DFT results

Calculations on the gas-phase dissociative ionization e⁻ + Mo(EtCp)2H2 → Mo(EtCp)2H⁺ + H + 2 e⁻ with PBE0-D3(BJ)//ωB97X-D3(BJ) (remark: not checked against measurements; a ground state's spin is unsure) yield a thermodynamic threshold energy at 0 K of 8.45 eV.